Compound & Space group & System & Functional & Remark & Surface energy [J/m2] \\
\hline
rhombohedral Al$_{7}$GaLa$_{7}$O$_{24}$Pb(01-12) slab & #146 & - & r2SCAN & perhaps lowered by a distortion & 1.65 \\
Hf3TaWSi3N & P6322 & (11-22) surface & r2SCAN & - & 2.27 \\
hexagonal AlNbNi$_{6}$(10-10) slab & #194 & without spin polarization & r2SCAN & - & 2.40 \\
hexagonal CaNi$_{2}$Rh$_{3}$(10-11) slab & #191 & without spin polarization & r2SCAN & - & 1.98 \\
monoclinic Ba$_{4}$Nb$_{2}$O$_{9}$(011) slab & #13 & - & r2SCAN & - & 0.63 \\
NaPtGa2 & Pnma & (001) surface & r2SCAN+rVV10 & - & 0.91 \\
rhombohedral Co$_{3}$MnScTa(11-23) slab & #160 & - & r2SCAN & - & 2.31 \\
Ni3Si & Pm-3m & (111) surface, no spin & r2SCAN & - & 2.17 \\
AcSBr & P21/c & (100) surface & r2SCAN+rVV10 & - & 0.41 \\
rhombohedral BiLiSeTe(11-20) slab & #160 & - & r2SCAN+rVV10 & - & 0.57 \\
monoclinic tin tungstate (SnWO$_{4}$) & #14 & (101) slab & r2SCAN & - & 0.22 \\
monoclinic O$_{5}$SiTiZn(010) slab & #9 & - & r2SCAN & - & 1.31 \\